Q: What does HSE06@PBE give for Hg2SO4 (P2/c)?
A: The calculated Eg is 3.03 eV.

Task: estimate the r2SCAN meta-GGA result for Ca4Zn2N2BiSb (No. 139).
Answer: V/N 20.4 Å3/atom

Task: estimate the r2SCAN meta-GGA result for In substituting for Si in SiS2 (P21/c) (6.25% In).
Answer: total spin moment per cell 0.999 μ_B and maximum spin magnetic moment on a single atom 0.167 μ_B

Task: estimate the HSE06 hybrid DFT result for S substituting for O (5-fold site) in Fr2TlTaO4 (Imm2) (25% S).
Answer: unit cell dimension a 7.233 Å, c lattice constant 7.775 Å, average distance from the impurity site to its closest neighbour 2.368 Å and per-atom volume change ΔV/V0 23.20 %

Q: What does r2SCAN meta-GGA give for Cd8S2Se5Te (No. 8)?
A: The unit cell dimension a is 29.22 Å, the lattice parameter b is 4.331 Å and the c lattice constant is 7.508 Å.

Q: What does SOGGA11 give for substitutional lanthanum on the calcium site in Ca2YCu4Ge4 (No. 12) (1 in 6)?
A: The density of states N(E) averaged over approximately EF ± 0.4 eV is 0.399 states/eV per atom.

Q: What does MACE-MPA-0 (machine-learned potential) give for substitutional cadmium on the aluminum site in Pt2Al (No. 62) (1 in 8)?
A: The substitutional energy is 2.28 eV.

Q: What does HSE06+D3(BJ) give for TaW3Se6Te2 (Pmm2) (remark: doubtful: it includes the strain energy of another functional's geometry)?
A: The formation energy per atom is -0.53 eV atom⁻¹.

Q: What does HSE06 hybrid DFT give for the (10-10) surface of Fe7GaAl4 (P-3m1) (7.0 Å film)?
A: The calculated Eg is 0.00 eV.

Q: What does r2SCAN meta-GGA give for a neutral Ge-on-Mg antisite (site 2 of 3) in Sr2Mg4InGe3 (P-4m2) (30-atom cell)?
A: The average outward relaxation of the first-neighbor shell around the defect is -0.061 Å and the largest host-atom relaxation distance is 0.111 Å.

Task: estimate the DFT (PBEsol) result for CsKSiF6 (No. 216).
Answer: mean electronic dielectric constant ε∞ 1.967, n∞ (orientational average) 1.402 and birefringence Δn (ne − no) 0.000

Q: What does HSE06 hybrid DFT give for a neutral lithium monovacancy in ordered Cs0.6Li0.4Br (No. 44) (30-atom cell)?
A: The calculated maximum bandgap in the neighbourhood of the Fermi energy is 3.538 eV, the calculated gap between the highest occupied and lowest unoccupied levels is 1.456 eV, the total spin moment per cell is 1 μ_B and the maximum spin magnetic moment on a single atom is 0.405 μ_B.

Task: estimate the DFT-LDA result for TiTa3Nb2C3 (P3m1).
Answer: density of states N(E) averaged over approximately EF ± 0.4 eV 0.556 states/eV per atom

Q: What does HSEsol give for the (001) bcc Ta surface (8.2 Å film) (remark: doubtful: it includes the strain energy of another functional's geometry)?
A: The surface energy σ is 2.77 J/m^2.
Measurements on Ta (bcc, Im-3m) find a mean surface energy of 2.8 J/m².

Q: What does MACE-MPA-0 (machine-learned potential) give for Ba4Mg3 (I4/mmm)?
A: The lowest zone-centre optic mode frequency (negative when imaginary) is 30.24 cm⁻¹.

Q: What does r²SCAN+rVV10 give for orthorhombic HgO (remark: doubtful: it includes the strain energy of another functional's geometry)?
A: The formation energy per atom is -0.43 eV atom⁻¹.
Measurements on it find a formation enthalpy of -90.83 kJ/mol (yellow, orthorhombic, 298 K).

Task: estimate the OFR2 result for beta-WP2.
Answer: density of states N(E) averaged over approximately EF ± 0.4 eV 0.184 states/eV per atom

Task: estimate the rev-vdW-DF2 result for a 2D slab of Hf2Zr2S5Te3 (No. 6) (3 layers).
Answer: density of states N(E) averaged over approximately EF ± 0.2 eV 0.116 states/eV per atom

Q: What does DFT-LDA give for the (11-20) Ta2Mo2CN surface (No. 164) (9.3 Å film)?
A: The density of states N(E) averaged over approximately EF ± 0.2 eV is 0.623 states/eV per atom.

Q: What does r2SCAN meta-GGA give for substitutional aluminum on the germanium site in Co2Ge (No. 129) (1 in 8) (remark: doubtful)?
A: The substitutional energy is -0.12 eV.

Task: estimate the DFT-LDA result for substitutional tin on the gallium site (5-fold site) in Ga2O3 (No. 160) (1 in 14) (remark: doubtful: it includes the strain energy of another functional's geometry).
Answer: substitutional energy 3.20 eV

Q: What does DFT-LDA give for neutral interstitial hydrogen in ordered Sn0.0625Ge0.375Si0.5625 (No. 6) (32-atom cell, from the pure elements) (remark: doubtful: it includes the strain energy of another functional's geometry)?
A: The formation energy is 1.10 eV.

Task: estimate the r2SCAN meta-GGA result for the (110) RuSn surface (No. 221) (4.5 Å film).
Answer: average nearest-neighbor distance ⟨dNN⟩ 2.754 Å, slab thickness d between the centres of the outermost atoms 2.446 Å and minimum distance between any two atoms 2.754 Å

Q: What does r²SCAN+SOC give for a neutral carbon monovacancy (site 2 of 4) in TaNb6MoC4 (No. 156) (48-atom cell)?
A: The density of states N(E) averaged over approximately EF ± 0.4 eV is 0.463 states/eV per atom.

Q: What does r2SCAN meta-GGA give for a neutral antimony monovacancy (site 2 of 3) in La4Ni3Sb8 (No. 42) (30-atom cell)?
A: The density of states N(E) averaged over approximately EF ± 0.4 eV is 0.521 states/eV per atom.

Q: What does DFT (PBEsol) give for substitutional nickel on the copper site in Cu3Ge (No. 194) (1 in 18)?
A: The density of states N(E) averaged over approximately EF ± 0.4 eV is 0.316 states/eV per atom.

Task: estimate the r2SCAN meta-GGA result for Pb3GeSn8S8Te2Se2 (No. 8).
Answer: mean bond length at the Pb site for 6-fold coordination 3.071 Å and mean bond length at the Ge site for 6-fold coordination 2.944 Å

Q: What does r2SCAN meta-GGA give for substitutional cobalt on the niobium site in delta′-NbN (No. 194) (1 in 24)?
A: The unit cell dimension a is 2.968 Å, the c lattice constant is 5.558 Å, the mean dopant-site bond length (CN = 6) is 2.222 Å and the per-atom volume change ΔV/V0 is -0.528 %.

Q: What does DFT-LDA give for a 2D slab of Cu2VS4 (No. 111) (1 layer)?
A: The calculated Eg is 0.00 eV.

Task: estimate the r2SCAN meta-GGA result for In8P5Sb3 (Cm).
Answer: calculated gap between the highest occupied and lowest unoccupied levels 0.000 eV

Task: estimate the DFT (PBEsol) result for a neutral Si-on-C antisite (site 1 of 6) in Ta2NbSi3C6 (P3m1) (36-atom cell).
Answer: density of states N(E) averaged over approximately EF ± 0.4 eV 0.234 states/eV per atom

Task: estimate the AM05 result for substitutional cadmium on the silver site in Zr3Ag (No. 223) (1 in 8) (remark: doubtful: it includes the strain energy of another functional's geometry).
Answer: substitutional energy -0.27 eV